| formula | system | method | remark | avg. O–Ge ICOHP, added O bonded to 1 Ge and 1 H [eV] | mean Ge–O bond order ICOBI for added O bonded to 1 Ge and 1 H | O–H ICOHP averaged over added O coordinated to 1 Ge and 1 H [eV] | mean H–O bond order ICOBI for added O bonded to 1 Ge and 1 H |
|---|---|---|---|---|---|---|---|
| Ge(100)-(2×1) with each dimer capped by two H, one per atom, plus 6.3 adsorbed O per nm² | 1.28 nm^2 surface supercell | r²SCAN+rVV10 | a rebuilt layer, which a real surface needn't reach; from a provisional projection | -7.37 | 0.82 | -9.16 | 0.78 |